When the reaction F* + Hf(NMe2)4 → NMe2* + HfF(NMe2)3 (Hf(NMe2)4 = tetrakis(dimethylamido)hafnium) on TiN(111) capped with a complete F layer in place of the next N layer (cell footprint 0.93 nm²) is calculated with optB88-vdW//r2SCAN+rVV10 (remark: not checked against measurements; the gaseous product is hardly bound there; the product isn't quite the equation's), the reaction energy (from the separated reactants to the adsorbed products) is 0.67 eV.
When the reaction imidazole* → imidazole at a full inhibitor layer of imidazole (bound by imidazole + OH* → C3H3N2* + H2O; 3.3 per nm²) on amorphous HfO2 with 6.7 OH per nm² (1.19 nm² cell) is calculated with r2SCAN+rVV10 (remark: this method missed its lab check on layers' densities and losses; one patch of a glass that a learned potential made), the reaction energy (to the separated products) is 1.86 eV.